| formula | space group | case | functional | remark | result | lab value |
|---|---|---|---|---|---|---|
| rhombohedral V2ZnN | R-3m | - | GGA-PBEsol | - | lowest zone-centre optic mode frequency (negative when imaginary) 128.8 cm⁻¹; phonon-limited in-plane resistivity ρab at 300 K 18.49 μΩ-cm; ρph(300 K) along c 13.86 μΩ-cm; electron-phonon coupling parameter 0.265; electron MFP at 300 K 7.372 nm | - |
| V2AuCu | P4mm | - | GGA-PBEsol | without LO-TO splitting | top zone-centre optical mode 258 cm⁻¹ | - |
| orthorhombic W2AuPd3 | Pmm2 | [001] axis strained uniaxially by +0.8% | r²SCAN | - | DOS near EF (about ±0.2 eV) 0.510 states/eV per atom; strain energy 0.942 meV per atom; axial stress under uniaxial loading (tensile positive) 2.421 GPa | - |
| Au2HgCl3I | P1 | - | PBEsol+D3 | - | calculated lowest direct bandgap 1.496 eV | - |
| tetragonal PdCd2 | I4/mcm | - | GGA-PBEsol | - | atomic volume 19 Å³ per atom | - |
| infinite-layer SrCuO2 | P4/mmm | - | optPBE-vdW | - | DOS near EF (about ±0.2 eV) 0.189 states/eV per atom; average electron speed at the Fermi level 6.516 10⁵ m/s | - |
| Rb2LiBi | Cmcm | - | PET-OMat-S (machine-learned potential) | - | incompressibility 11 GPa | - |
| monoclinic AlGa2P2Sb | Cm | (100)-plane biaxial strain: +1% | DFT-LDA | - | strain energy 2.281 meV per atom; average in-plane stress (tensile positive) 1.609 GPa | - |
| rhombohedral Y2Se3 | R-3c | - | r²SCAN | - | calculated density 4.771 g cm⁻³; mean nearest-neighbour (NN) spacing 2.831 angstrom; a-axis length 7.177 angstrom; lattice parameter c 19.42 angstrom; average of the 6 shortest interatomic distances from the Y site 2.867 angstrom | Y2Se3 (Fddd): density = 5.13 g/cm³ |
| 3R-NbSe2 | R3m | -1% uniaxial strain along [11-20] | r2SCAN-L | - | DOS near EF (about ±0.2 eV) 0.964 states/eV per atom; average electron speed at the Fermi level 2.211 10⁵ m/s | - |
| cubic Mn2OsSn | F-43m | - | HSE | - | DOS near EF (about ±0.2 eV) 0.240 states/eV per atom; spin polarization P close to the Fermi level 54.24 %; isotropic shear modulus μ (Hill approximation) 42.20 GPa; VRH-averaged elastic modulus E 115.5 GPa; elastic stiffness constant C11 156.1 GPa; elastic stiffness constant C12 142.2 GPa | - |
| delafossite AgAlO2 | R-3m | strained +3% in shear between [0001] and [11-20] | GGA-PBEsol | - | static dielectric constant κ 11 | - |